[r2SCAN+rVV10] rhombohedral SnSb2Te4(0001)/orthorhombic scandium(III) sulfide (001): work of separation = 0.38 J/m², shortest distance across = 3.17 Å, interface dipole = -0.32 eV
[r2SCAN+rVV10] monoclinic barium orthotitanate (001)/orthorhombic Li2PdO2(001): work of separation = 0.92 J/m², shortest distance across = 1.86 Å, interface dipole = -0.17 eV
[r2SCAN+rVV10] hexagonal tungsten mononitride (10-12)/tetragonal zinc aluminum selenide (100) (remark: this method failed a lab check: work of separation): work of separation = 1.77 J/m²
[r2SCAN+rVV10] cubic ceria(110)/orthorhombic phosphorus(010): work of separation = 0.48 J/m², shortest distance across = 3.12 Å, interface dipole = -0.35 eV
[r2SCAN+rVV10] rhodium(111) on top of ilmenite-structured magnesium titanate (10−14) (remark: this method failed a lab check: a work of adhesion's change between two substrates): work of separation = 1.17 J/m², work of adhesion (at most twice the metal's surface energy) = 1.17 J/m², contact angle = 124 degrees
[r2SCAN+rVV10] tetragonal V8N(100)/tetragonal Ba2ZrO4(001) (remark: this method failed a lab check: work of separation): work of separation = 1.39 J/m²
[r2SCAN+rVV10] titanium nitride (001) on top of Co2Si-structured dinickel silicide (101): work of separation = 2.05 J/m², work of adhesion (at most twice the metal's surface energy) = 2.05 J/m², contact angle = 81 degrees, spacing = 1.91 Å
[r2SCAN+rVV10] orthorhombic CaAg(010)/tetragonal MnIr(110): work of separation = 2.46 J/m², shortest distance across = 2.69 Å, contact potential = -2.03 eV